ZrWCo(3 0 1) (space group Imma, no. 74) by r²SCAN → specific surface energy 2.63 J/m2
LiCu2Si (space group Fm-3m, no. 225) by r²SCAN → bulk modulus B 117 GPa